Simulation summary

| Formula | Symmetry | Functional | Average volume per atom [Å^3/atom] |
|---|---|---|---|
| Ta2NbPd2 | I4/mmm | r²SCAN | 17 |